DFT results

In2Ga2AlN5 [#119] by PET-OMAD-S (machine-learned potential) → Voigt–Reuss–Hill shear modulus 74.53 GPa, VRH Young's modulus 193.8 GPa, single-crystal elastic constant C11 287.1 GPa, single-crystal elastic constant C12 63.42 GPa, single-crystal elastic constant C13 132.4 GPa, single-crystal elastic constant C33 220.5 GPa
KAgCl2 [#123] by PET-OMat-S (machine-learned potential) → Voigt–Reuss–Hill shear modulus 10.15 GPa, VRH Young's modulus 26.84 GPa, single-crystal elastic constant C11 37.55 GPa, single-crystal elastic constant C12 22.83 GPa, single-crystal elastic constant C13 14.13 GPa, single-crystal elastic constant C33 48.95 GPa